Calculated properties

Calculations on the reaction Si2H6 → SiH2(SiH3)* + H* (opening one of the surface's Si-Ge bonds) on (2×1)-reconstructed Si$_{0.5}$Ge$_{0.5}$(100) with each dimer atom capped by one Cl (cell footprint 1.22 nm²) with r²SCAN+rVV10 (remark: this method missed its lab check on barriers; a lower path may exist; a lower, reacted state exists; one random arrangement of the alloy) yield an activation barrier (from the adsorbed state) of 1.91 eV.
Calculations on a 180°-twisted PtSe$_2$ bilayer with AbC AcB stacking (biaxial strain of +2%, stacking sequence read from the bottom up, capital letters denote anions) with HSE06 on r²SCAN+rVV10 geometries (remark: not checked against measurements) yield a theoretical band gap of 1.05 eV.